Simulation summary

BeCdZn2Te4 [Cm] | PBEsol (remark: without LO-TO splitting) | highest zone-center phonon 447 cm-1
Cr6O [#162] | LDA (remark: without LO-TO splitting) | highest zone-center phonon 608 cm-1
SrZrRh2 [P4/mmm] | PET-OMat-S (machine-learned potential) (remark: without LO-TO splitting) | highest zone-center phonon 216 cm-1
HgPb3STe3 [#160] | PET-MAD-S 1.6 (machine-learned potential) (remark: without LO-TO splitting) | highest zone-center phonon 181 cm-1
TiSi2C3 [#156] | PBEsol (remark: without LO-TO splitting) | highest zone-center phonon 816 cm-1
InAl3P2Sb2 [Cm], -2% biaxial strain in the (001) plane | HSE06 (remark: without LO-TO splitting) | highest zone-center phonon 447 cm-1
AlIn5Sb6 [#156] | PBEsol (remark: without LO-TO splitting) | highest zone-center phonon 298 cm-1
CoNb2 [#140], +3% biaxial strain parallel to (110) | r2SCAN (remark: without LO-TO splitting) | highest zone-center phonon 280 cm-1
gallium(II) oxide [#44], +1% [010] uniaxial strain, lateral dimensions fixed | PBEsol (remark: without LO-TO splitting) | highest zone-center phonon 618 cm-1
L10 CuAu [#123], +2% [110] uniaxial strain | HSE06 (remark: doubtful: it relaxed to a cell whose proportions differ from the given one's by over 8%; without LO-TO splitting) | highest zone-center phonon 185 cm-1
InGaBAlAs4 [#6] | PET-OMAD-S (machine-learned potential) (remark: without LO-TO splitting) | highest zone-center phonon 546 cm-1
ZnBaBO3F [#174], +2% biaxial strain parallel to (11-20) | r2SCAN (remark: without LO-TO splitting) | highest zone-center phonon 1244 cm-1
Ga2BaTe4 [#125] | PBEsol (remark: without LO-TO splitting) | highest zone-center phonon 229 cm-1
Pd2NiSn [Fm-3m] | PBEsol (remark: without LO-TO splitting) | highest zone-center phonon 194 cm-1
Nb4Zr [#12], lattice fixed to that of TiNb4 | PBEsol (remark: without LO-TO splitting) | highest zone-center phonon 194 cm-1
Ti2InC [#160], lattice fixed to that of MgTi2C | HSE06 (remark: without LO-TO splitting) | highest zone-center phonon 651 cm-1
GaCo2Y3 [#123] | PBEsol (remark: without LO-TO splitting) | highest zone-center phonon 200 cm-1
La2TeSeH2 [#187] | PET-OMat-S (machine-learned potential) (remark: without LO-TO splitting) | highest zone-center phonon 937 cm-1
W2V5Hf [#139] | PET-MAD-S 1.6 (machine-learned potential) (remark: without LO-TO splitting) | highest zone-center phonon 296 cm-1
magnesium tetraphosphide [#14], external pressure of 2.5 GPa | r2SCAN (remark: without LO-TO splitting) | highest zone-center phonon 501 cm-1
ZrLa2MgO6 [#148] | r2SCAN (remark: without LO-TO splitting) | highest zone-center phonon 704 cm-1
Cd3N [#187] | r2SCAN (remark: without LO-TO splitting) | highest zone-center phonon 352 cm-1
LaPt4Al3 [R-3m], +1.5% biaxial strain in the (11-20) plane | PET-OMat-S (machine-learned potential) (remark: without LO-TO splitting) | highest zone-center phonon 322 cm-1
lead polonide [#216] | PBEsol (remark: without LO-TO splitting) | highest zone-center phonon 91 cm-1